DFT results

compound & symmetry & theory & CBM effective mass [m₀] \\
\hline
TiZrPb$_{2}$O$_{6}$ & Imm2, No. 44 & PBE & 0.94 \\